{"formula": "YNaAsBr", "sg": "#123", "case": "(001) biaxial strain, ε∥ = -3%, ε⊥ = 0", "xc": "optB88-vdW", "lowest optical phonon at the zone centre (negative if imaginary) [cm⁻¹]": 62.72}
{"formula": "ordered ZrW0.5Mo0.5N2", "sg": "#8", "xc": "DFT-r2SCAN", "shortest distance from Zr to its first shell of neighbours [Å]": 2.240, "longest distance from Zr to its first shell of neighbours [Å]": 2.324}
{"formula": "wurtzite GaN", "case": "(0001) biaxial strain, ε∥ = +1%, ε⊥ = 0", "xc": "DFT-r2SCAN", "calculated smallest direct gap [eV]": 2.156, "observed": "unstrained GaN (P63mc): band gap = 3.5 eV (bulk)"}
{"formula": "ordered Mg0.25Zn0.75O", "sg": "#38", "case": "uniaxial [010] strain of -1.2%", "xc": "DFT-PBEsol", "lattice constant a [Å]": 3.230, "lattice constant b [Å]": 6.374, "lattice constant c [Å]": 9.174, "density [g/cm³]": 5.002, "mean distance to the nearest neighbour [Å]": 1.967, "shortest distance from O to its first shell of neighbours [Å]": 1.960}
{"formula": "ordered ZnGa0.5Al1.5O4", "sg": "#8", "case": "uniaxial [010] strain of +2%", "xc": "DFT-PBEsol", "lattice constant a [Å]": 17.09, "lattice constant b [Å]": 3.152, "lattice constant c [Å]": 5.292, "density [g/cm³]": 4.799, "mean distance to the nearest neighbour [Å]": 1.901, "shortest distance from Zn to its first shell of neighbours [Å]": 1.947}
{"formula": "AlLiSe2", "sg": "#33", "xc": "DFT-r2SCAN", "mean electron mass [m_e]": 0.28}
{"formula": "α-LiFeO2-type InLiO2", "case": "+3.6% equibiaxial strain in (001)", "xc": "DFT-PBEsol", "remark": "without LO-TO splitting", "top optical phonon [cm-1]": 513}
{"formula": "γ-Ge3N4", "xc": "optB86b-vdW", "remark": "doubtful: it includes the strain energy of another functional's geometry", "energy relative to the I-43d structure [meV/atom]": 14.44}